First-principles data

[Y(C$_{2}$H$_{4}$NO$_{2}$)$_{2}$(H$_{2}$O)$_{4}$]+ in aqueous media, dodecahedral, singlet, ligand bound by 2 amine N and 2 carboxyl O; ligand, in any protonation state: glycinate by ωB97M-V/SMD//B3LYP-D4 with no outer waters -> lowest Y–O(carboxyl) Wiberg bond index 0.41, greatest Wiberg BO of any Y–O(carboxy) bond 0.42, minimum ligand amine N–Y bond order (Wiberg) 0.30, highest Wiberg bond order from Y to the ligand's amine N 0.31, lowest Wiberg index between yttrium and an aqua ligand 0.28, max. WBI(Y–OH2) 0.31